Simulation summary

Crystal & Case & Theory & Remark & ¹⁷O C_Q [MHz] \\
\hline
InGaZnO$_{4}$ in the amorphous phase & O atom (bonded to 3 In and 1 Zn at 2.08 to 2.24 Å), defect-free, melt-quenched sample 1 & r2SCAN with semicore states & such values missed their lab check; a learned potential made the glass & -1.92 \\